DFT results

Task: estimate the r2SCAN+U+rVV10 result for RbMgFe2Br8 (P1).
Answer: effective electron mass at 20° to the b* axis 7.9 mₑ and effective electron mass at 20° to the a direction 8.9 mₑ

Q: What does r2SCAN+U give for copper cobalt fluoride (Cu2CoF6) (Cc)?
A: The electron mass in a direction 11° away from the perpendicular to the b–c plane is 3.9 mₑ, the me* along b is 5.4 mₑ and the electron effective mass at 11° from the c axis is 17 mₑ.

Q: What does r2SCAN+rVV10 give for ordered CdI1.5Br0.5 (Pmm2)?
A: The me* along b is 0.27 mₑ, the effective mass of electrons along the crystallographic a axis is 0.28 mₑ and the effective electron mass in the c direction is 0.30 mₑ.

Q: What does r2SCAN+U give for MgCm2VO6 (C2/m)?
A: The effective electron mass at 9° to the a direction is 2.8 mₑ, the electron mass 9° off the ab-plane normal is 3.5 mₑ and the me* along b is 3.7 mₑ.

Task: estimate the r2SCAN+rVV10 result for C22H4F10N4O2 (P-1).
Answer: effective electron mass at 11° to the [011] direction 0.66 mₑ and effective electron mass at 18° to the [01−1] direction 2.4 mₑ

Q: What does r2SCAN+rVV10 give for sodium palladium bromide (Na2PdBr6) (P21/c)?
A: The me* along b is 1.5 mₑ, the electron mass 7° off the ab-plane normal is 2.0 mₑ and the effective electron mass at 7° to the a direction is 2.4 mₑ.

Q: What does DFT-r2SCAN give for ordered Cs0.5Rb0.5PbF3 (Amm2)?
A: The effective electron mass in the c direction is 0.47 mₑ, the me* along b is 0.67 mₑ and the effective mass of electrons along the crystallographic a axis is 1.2 mₑ.

Task: estimate the r2SCAN+rVV10 result for C9H5N3 (P21/c).
Answer: effective mass of electrons along the crystallographic a axis 3.4 mₑ, me* along b 26 mₑ and effective electron mass in the c direction 26 mₑ